First-principles data

1. BiO$_{5}$RbSr$_{2}$ (P2$_{1}$/c): r2SCAN+rVV10 bulk modulus 50 GPa
2. Dy$_{3}$Ga$_{5}$O$_{12}$ garnet: DFT-r2SCAN (remark: 4f levels left out) calculated band gap E$_{g}$ 4.20 eV
3. Bi$_{5}$La$_{3}$Mg (P6$_{3}$/mcm): DFT-r2SCAN intermediate principal plasma energy normalized to the largest 0.73, solar absorptivity of a planar surface 48 %, T$_{vis}$ (daylight, 200 nm thick film) 0.00 %, −ε′/ε″ (555 nm) 0.00, optical reflectance for 555 nm light 50 %, 555 nm reflectivity contrast between light polarizations 2 points
4. N$_{3}$TaZn$_{2}$ (Cmc2$_{1}$): the Bethe-Salpeter equation for an X-ray absorption spectrum (on r2SCAN's bands) (remark: at one of N's 2 sites) BSE-calculated cross-section σ at the first peak of the nitrogen K-edge NEXAFS spectrum 1.98 Mb
5. hexagonal EuYSi4N7(0001) slab (P6_3mc): DFT-r2SCAN (remark: may be polar) surface energy γ 1.63 J/m²
6. C$_{4}$Mn$_{3}$NaO$_{12}$ (P$\bar{1}$), temperature: 300: Boltzmann equation in r2SCAN+U (remark: without scattering by spins) r2SCAN+U direction-averaged lattice thermal conductivity κ$_{L}$ at room temperature 3.61 W/m-K, lowest directional κ$_{L}$ at room temperature (r2SCAN+U, phonon BTE) 2.59 W/m-K, ratio of maximum to minimum directional lattice thermal conductivity at room temperature from the Boltzmann transport equation with r2SCAN+U 1.69
7. BIn$_{2}$O$_{12}$P$_{3}$ (P6$_{3}$/m): r2SCANh magnetic moment per atom 0.00 μ_B/atom
8. bromellite (BeO): DFT-HSE06 calculated band gap E$_{g}$ 9.52 eV; vs observed: band gap 10.5 eV (wurtzite, approximate value)
9. CoFe$_{8}$(310) surface (I4/mmm): DFT-r2SCAN surface energy γ 2.61 J/m²
10. AcIn$_{5}$ (P4/mmm): DFT-r2SCAN modulus of rigidity 18 GPa, Young's modulus E 48 GPa
11. CoLuO$_{3}$ perovskite(201) surface, no spin: DFT-r2SCAN (remark: may be polar) surface energy γ 1.96 J/m²
12. MnO$_{4}$Te (P2/c): r2SCAN+U ρ$_{calc}$ 5.77 g/cm3
13. Ag$_{2}$HgS$_{2}$Se$_{2}$Sn (C2): DFT-r2SCAN ρ$_{calc}$ 5.98 g/cm3, decomposition energy (negative if stable) 7 meV per atom, cohesive energy 2.84 eV/atom
14. CdMn$_{2}$O$_{6}$Sn (R3): DFT-r2SCAN formation energy per atom -1.82 eV/atom
15. AgIn$_{4}$Sr (Cmcm): DFT-r2SCAN room-temperature resistivity 28.7 micro-ohm cm
16. FeRh5Ga4 (P4/mmm): DFT-r2SCAN modulus of rigidity 82 GPa, Young's modulus E 218 GPa